At the r2SCAN level, Co_Ni at the (101) twin boundary of MnP-type NiSi (one solute per 1.01 nm² of GB, occupying the most loosely packed Ni site) (remark: not checked against measurements) shows an energy of the segregated solute minus that of the solute on a substitutional site in bulk NiSi of 0.32 eV.